Computed values

r2SCAN molecular dynamics run on AlF₃ (aluminum fluoride), PKA on the Al sublattice, α-AlF3 structure, bonded to 6 F, 176-atom cell at 0 K, kicked about 3° off [11-20], 38° from pointing at a bonded neighbour, on a line that passes 0.2 Å from the Al atom 4.8 Å ahead, one trajectory after a recoil of 61.6 eV finished: primary knock-on atom (PKA) kinetic energy E_k at a simulation time of 36.44 fs = 3.47 eV, primary knock-on atom (PKA) kinetic energy E_k at a simulation time of 53.77 fs = 0.35 eV, primary knock-on atom (PKA) kinetic energy E_k at a simulation time of 81.64 fs = 1.06 eV, primary knock-on atom (PKA) kinetic energy E_k at a simulation time of 121.73 fs = 0.12 eV, primary knock-on atom (PKA) kinetic energy E_k at a simulation time of 180.29 fs = 0.04 eV, primary knock-on atom (PKA) kinetic energy E_k at a simulation time of 272.61 fs = 0.33 eV
HSE06 on r2SCAN+rVV10 geometries run on α-In₂Se₃-type monolayer of GaInSSe₂ with Se-Ga-S-In-Se stacking from the bottom, the polar form is the one with its fourfold metal below, in a form with sixfold metals and the middle anion centred (AbCaB), on the polar form's lattice (remark: not checked against measurements) finished: ΔE relative to the polar phase = 783.17 meV per 5-atom cell
r2SCAN+rVV10 run on Al-doped polar orthorhombic Hf₀.₂₅Zr₀.₇₅O₂ (Pca2₁) with Al on 12.5% of cation sites and charge-compensating vacancies on 3.12% of O sites, stress-free, one quasi-random Zr21Hf7Al4O62 cell (remark: not checked against measurements; a more distorted form of the stress-free polar phase is lower) finished: K_VRH = 163 GPa, arithmetic mean of the Voigt and Reuss shear moduli = 78 GPa
r2SCAN meta-GGA run on amorphous In-Ga-O with In:Ga = 1:1, In atom (bonded to 4 O; to 5 O without the defect; 3.87 Å from the defect) at an O vacancy (charge +2; the missing O was bonded to 1 In and 2 Ga; nearest metals Ga at 2.1 Å, In at 2.3 Å, Ga at 2.4 Å, Ga at 3.0 Å and In at 3.5 Å) (remark: such values missed their lab check, which had only other elements; a learned potential made the glass) finished: ¹¹⁵In quadrupole coupling C_Q (eQV_zz/h) = 313 MHz, quadrupole asymmetry parameter η = 0.39
HISS run on β-silicon nitride, B–Si defect pair (B_Si–Si_N), on the N site with 3 Si neighbours at a mean 1.73 Å, net spin 1 μB at charge +1 and 0 μB at charge 0 (remark: the same atoms are lower as another defect; this method missed its lab check) finished: (0/+) level relative to the valence band maximum = 2.13 eV, (0/+) level's depth below the conduction band minimum = 4.49 eV
ωB97M-V/SMD//B3LYP-D4 with no outer waters run on monoanion [Zr(C₂H₄NO₂)₂(OH)₃]⁻ in water solution, pentagonal bipyramidal, singlet, ligand bound by 2 amine N and 2 carboxyl O; ligand, in any protonation state: glycinate finished: highest occupied molecular orbital (HOMO) energy = -10.026 eV, E_LUMO (possibly a diffuse state) = 0.765 eV, gas-to-solution transfer energy (continuum solvent model) = -324.7 kJ/mol, molecular dipole moment referenced to the center of mass = 6.12 D
PBEsol on HSE06 geometries run on BN (boron nitride) (space group F-43m), C–vacancy defect pair (C_B–Va_B), charge -1, spin 1/2, about Cs symmetry, nucleus: N with 3 B at 1.51 to 1.52 Å, with the most spin finished: a_iso(¹⁴N) = 34.0 MHz, ¹⁴N dipolar HFCC A_dip (A∥ = A_iso + 2A_dip) = 24.5 MHz, ¹⁴N quadrupole coupling constant e²qQ/h = 0.83 MHz, integrated spin magnetization in the atom's Voronoi volume = 0.464 electrons
PBEsol ΔSCF on HSE06 geometries run on all-amorphous Al₂O₃-on-InGa₃Zn₂O₈ stack, Al atom (bonded to 5 O at 1.79 to 2.12 Å; bonded to the added O; 2.7 Å into the amorphous Al2O3 from the interface) at interstitial O (charge 0; 2.9 Å into the amorphous Al2O3 from the interface) in a stack (remark: atoms' shifts narrowly missed their lab check; one small model of the interface; includes a wider rearrangement of the stack; the frozen core made Al's shifts 12% off in test molecules) finished: ΔBE(Al 2p) vs. the interior mean of defect-free amorphous Al₂O₃ = -0.08 eV, initial-state Al 2p CLS vs. the mean line of the defect-free a-Al₂O₃ interior = 0.01 eV, final-state term in ΔE_B(Al 2p), taking the interior mean of the defect-free amorphous Al₂O₃ as zero = -0.09 eV
r2SCAN on r2SCAN+rVV10 geometries run on hydroxyl-covered monoclinic HfO₂(-111) with OH densities of 2.3 nm⁻² (terminal) and 2.3 nm⁻² (bridging), Cl atom (bonded to Hf of the surface) of intact adsorbed SiMe2Cl2, coverage 0.76 per nm² (remark: partly dissociated, with a bond stretched by over 18%; at best metastable, as a reacted form is lower) finished: ground-state q_Bader(Cl) = -0.72 e, Bader atomic charge q(Cl) in the core-hole final state, hole charge counted = 0.01 e, adsorbate's uptake of Bader electrons in response to core ionisation (overstates the charge transfer) = 0.17
DFT (PBEsol) run on non-crystalline Ta₃₆Ti₅₄N₁₀, melt-quenched (remark: a learned potential made the glass) finished: electronic DOS N(ε_F) per atom = 1.1 states/(eV atom)
rev-vdW-DF2 run on atomic I adsorbed on Al-terminated θ-CuAl2(001) precovered with 6.8 CH3 per nm², 1.46 nm² cell (remark: the surface itself rearranges; the layer rearranges into a higher form than its reference, and a lower one may exist) finished: net adsorbate charge (Bader partitioning of the electron density) = -0.63 e, adsorption-induced work function change = 0.00 eV, top harmonic vibrational frequency of the adsorbed species = 98 cm-1
r2SCAN meta-GGA run on rhombohedral perovskite lanthanum aluminate, Mn-for-Al substitution, in its lowest form at each charge (remark: rough, as the host's stress is far from linear; the supercell may bias an open shell's anisotropy; not checked against measurements) finished: lowest principal value of the defect elastic dipole, q = +1, Fermi energy at the valence-band maximum (expansion positive) = 1.0 eV, intermediate principal value of the force dipole tensor (elastic dipole, positive for dilation of the crystal) in the +1 charge state, E_F at the valence band top = 1.5 eV, highest principal component of the elastic dipole tensor, P_max (charge state +1, Fermi level at the valence band maximum, positive for expansion of the host) = 1.5 eV